First-principles data

crystal  system  functional  remark  result
amorphous TiO₂ with 4.1 OH per 100 Å² of surface  reaction O-H* + Mo(NMe2)4 → O-Mo(NMe2)3* + HNMe2 (Mo(NMe2)4 = tetrakis(dimethylamido)molybdenum), 1.46 nm² surface unit cell, gas-phase pressure of 10 Pa  transition-state theory on optB88-vdW//r2SCAN+rVV10  r2SCAN+rVV10 missed its lab check on sticking probabilities; a lower path may exist; an electron probably moves on adsorption; one patch of a glass that a learned potential made  Arrhenius activation energy of the reaction from the adsorbed state at 250 °C 0.42 eV; log10 of the forward rate constant from the adsorbed state (s⁻¹) at 250 °C 8.2
clean (110) facet of W  reaction [CHO2]* + MoCl5 → Cl* + [CHO2]MoCl4* at a full inhibitor layer of HCOOH (bound by HCOOH → CHO2* + ½ H2; 7.4 per nm²), 1.48 nm² surface unit cell, gas-phase pressure of 10 Pa  transition-state theory on r2SCAN+rVV10  not checked against measurements; with estimated vibrations  Arrhenius activation energy of the reaction from the adsorbed state at 400 °C 1.59 eV; log10 of the pre-exponential factor for the reaction from the adsorbed state in s⁻¹ at 400 °C 13.2; log10 of the forward rate constant from the adsorbed state (s⁻¹) at 400 °C 1.3; base-10 logarithm of the reverse rate coefficient in s⁻¹ at 400 °C 4.7; log10 of the gross forward rate per site in s⁻¹ at 400 °C, not corrected for the reverse reaction 1.1
amorphous SiO₂ with 4.1 OH per 100 Å² of surface  reaction O-H* + Mo(NtBu)2(NMe2)2 → O-Mo(NtBu)2(NMe2)* + HNMe2 (Mo(NtBu)2(NMe2)2 = bis(tert-butylimido)bis(dimethylamido)molybdenum) at a full inhibitor layer of acetic acid (bound by AcOH + OH* → C2H3O2* + H2O; 3.4 per nm²), less one molecule per cell,, 1.45 nm² surface unit cell, gas-phase pressure of 10 Pa  transition-state theory on r2SCAN+rVV10  not checked against measurements; an unconfirmed saddle; one patch of a glass that a learned potential made; the slab has a lower form; with estimated vibrations  Arrhenius activation energy of the reaction from the adsorbed state at 250 °C 0.06 eV; log10 of the pre-exponential factor for the reaction from the adsorbed state in s⁻¹ at 250 °C 12.4; log10 of the forward rate constant from the adsorbed state (s⁻¹) at 250 °C 11.8; base-10 logarithm of the reverse rate coefficient in s⁻¹ at 250 °C 10.9; log10 γ (γ = reaction probability per collision) at 250 °C -0.2
amorphous Ta₂O₅ with 4.7 OH per 100 Å² of surface  reaction O-H* + SiMe3(NMe2) → O-SiMe3* + HNMe2 (SiMe3(NMe2) = (dimethylamino)trimethylsilane), 1.27 nm² surface unit cell, gas-phase pressure of 10 Pa  transition-state theory on HSE06-D3(BJ)//r2SCAN+rVV10  r2SCAN+rVV10 missed its lab check on sticking probabilities; a lower path may exist; one patch of a glass that a learned potential made; the slab has a lower form; with estimated vibrations  Arrhenius activation energy of the reaction from the adsorbed state at 250 °C 0.65 eV; log10 of the forward rate constant from the adsorbed state (s⁻¹) at 250 °C 8.4; base-10 logarithm of the reverse rate coefficient in s⁻¹ at 250 °C 4.0; log10 γ (γ = reaction probability per collision) at 250 °C -0.1
a-Si₃N₄ slab terminated by NH₂ (4.3 nm⁻²) and NH (4.3 nm⁻²)  reaction [C2H3O2]* + Mo(PhEt)2 → [C2H3O2]Mo(PhEt)* + PhEt (Mo(PhEt)2 = bis(ethylbenzene)molybdenum) at a full inhibitor layer of acetic acid (bound by AcOH + NH2* → C2H3O2* + NH3; 4.3 per nm²), less one molecule per cell,, 1.16 nm² surface unit cell, gas-phase pressure of 10 Pa  transition-state theory on optB88-vdW//r2SCAN+rVV10  not checked against measurements; from a constrained structure, not a true saddle; its edge-sharing tetrahedra may be unusually reactive; one patch of a glass that a learned potential made; the constraint may raise the top; the slab has a lower form; with estimated vibrations  Arrhenius activation energy of the reaction from the adsorbed state at 250 °C 1.80 eV; log10 of the forward rate constant from the adsorbed state (s⁻¹) at 250 °C -5.8; log10 γ (γ = reaction probability per collision) at 250 °C -12.5
amorphous HfO2 with 6.7 OH per nm²  reaction O-H* + HfI4 → O-HfI3* + HI at a full inhibitor layer of acetylacetone (enol) (bound by Hacac + OH* → C5H7O2* + H2O; 3.3 per nm²), less one molecule per cell,, 1.19 nm² cell, gas at 10 Pa  transition-state theory on optB88-vdW//r2SCAN+rVV10  not checked against measurements; an unconfirmed saddle; one patch of a glass that a learned potential made; with estimated vibrations  Arrhenius activation energy of the reaction from the adsorbed state at 250 °C 1.13 eV; log10 of the forward rate constant from the adsorbed state (s⁻¹) at 250 °C 2.2; base-10 logarithm of the reverse rate coefficient in s⁻¹ at 250 °C -1.2; log10 γ (γ = reaction probability per collision) at 250 °C -3.6
amorphous Al₂O₃ with 7.2 OH per 100 Å² of surface  reaction [C5H7O2]* + Mo(CO)6 → [C5H7O2]Mo(CO)5* + CO at a full inhibitor layer of acetylacetone (enol) (bound by Hacac + OH* → C5H7O2* + H2O; 3.6 per nm²), 1.11 nm² surface unit cell, gas-phase pressure of 10 Pa  transition-state theory on ωB97M-V//r2SCAN+rVV10  not checked against measurements; one patch of a glass that a learned potential made; the slab has a lower form; with estimated vibrations  Arrhenius activation energy of the reaction from the adsorbed state at 250 °C 1.22 eV; log10 of the forward rate constant from the adsorbed state (s⁻¹) at 250 °C 1.2; base-10 logarithm of the reverse rate coefficient in s⁻¹ at 250 °C 8.7; log10 γ (γ = reaction probability per collision) at 250 °C -11.3
bare Cu(111)  reaction HfCl4 → HfCl3* + Cl* at a full inhibitor layer of pivalic acid (bound by tBuCOOH → C5H9O2* + ½ H2; 3.4 per nm²), less one molecule per cell,, 1.48 nm² cell, gas at 10 Pa  transition-state theory on optB88-vdW//r2SCAN+rVV10  not checked against measurements; the inhibitors move aside, over an unknown barrier; with estimated vibrations  Arrhenius activation energy of the reaction from the adsorbed state at 250 °C 0.49 eV; log10 of the forward rate constant from the adsorbed state (s⁻¹) at 250 °C 8.4; base-10 logarithm of the reverse rate coefficient in s⁻¹ at 250 °C 9.9; log10 of the gross forward rate per site in s⁻¹ at 250 °C, not corrected for the reverse reaction 4.1
pristine (100) surface of TiN  reaction [C4H7O]* + Mo(PhEt)2 → [C4H7O]Mo(PhEt)* + PhEt (Mo(PhEt)2 = bis(ethylbenzene)molybdenum) at a full inhibitor layer of butanal (bound by butanal → C4H7O* + ½ H2; 5.6 per nm²), 1.78 nm² surface unit cell, gas-phase pressure of 10 Pa  transition-state theory on rev-vdW-DF2//r2SCAN+rVV10  not checked against measurements; a higher saddle may lie on the way; from a constrained structure, not a true saddle; its electronic state is in doubt; with estimated vibrations  Arrhenius activation energy of the reaction from the adsorbed state at 250 °C 4.81 eV; log10 of the forward rate constant from the adsorbed state (s⁻¹) at 250 °C -33.5; base-10 logarithm of the reverse rate coefficient in s⁻¹ at 250 °C -4.4
native copper oxide modeled as Cu₂O(100) with 5.6 bridging OH nm⁻²  reaction O-H* + Mo(cht)(CO)3 → O-Mo(CO)3(cht·H)* (Mo(cht)(CO)3 = tricarbonyl(cycloheptatriene)molybdenum), 1.43 nm² surface unit cell, gas-phase pressure of 10 Pa  transition-state theory on rev-vdW-DF2//r2SCAN+rVV10  this method missed its lab check on sticking probabilities; a higher saddle may lie on the way; with estimated vibrations  Arrhenius activation energy of the reaction from the adsorbed state at 250 °C 0.70 eV; log10 of the forward rate constant from the adsorbed state (s⁻¹) at 250 °C 5.0; base-10 logarithm of the reverse rate coefficient in s⁻¹ at 250 °C 9.3; log10 of the gross forward rate per site in s⁻¹ at 250 °C, not corrected for the reverse reaction -2.5
Si(100)-(2×1), with one H on each dimer atom, carrying the product of MoO2Br2 → MoOBr2(H)* + O* (with what it took from the surface in brackets)  reaction MoHOBr2* + H2 → MoH2OBr* + HBr, 1.18 nm² surface unit cell, gas-phase pressure of 10 Pa  transition-state theory on optB88-vdW//r2SCAN+rVV10  not checked against measurements  Arrhenius activation energy of the reaction from the adsorbed state at 250 °C 0.96 eV; log10 of the forward rate constant from the adsorbed state (s⁻¹) at 250 °C 0.4; base-10 logarithm of the reverse rate coefficient in s⁻¹ at 250 °C 9.1; log10 of the first-order rate constant for desorption of the gaseous product in s⁻¹ at 250 °C 12.6; log10 γ (γ = reaction probability per collision) at 250 °C -11.8
a-WO₃ with 4.1 OH/nm² (W native oxide model)  reaction O-H* + Ru(tmm)(CO)3 → O-Ru(CO)3(tmm·H)* (Ru(tmm)(CO)3 = tricarbonyl(trimethylenemethane)ruthenium) at a full inhibitor layer of acetic acid (bound by AcOH + OH* → C2H3O2* + H2O; 3.4 per nm²), less one molecule per cell,, 1.46 nm² surface unit cell, gas-phase pressure of 10 Pa  transition-state theory on optB88-vdW//r2SCAN+rVV10  not checked against measurements; from a constrained structure, not a true saddle; one patch of a glass that a learned potential made; with estimated vibrations  Arrhenius activation energy of the reaction from the adsorbed state at 250 °C 0.93 eV; log10 of the forward rate constant from the adsorbed state (s⁻¹) at 250 °C 4.0; base-10 logarithm of the reverse rate coefficient in s⁻¹ at 250 °C 5.1; log10 of the gross forward rate per site in s⁻¹ at 250 °C, not corrected for the reverse reaction -1.3